Sc₂Cu₂Al₂InSn (Cmmm, #65)
functional: r²SCAN
longest center-to-vertex distance in the Sc coordination polyhedron: 2.939 angstrom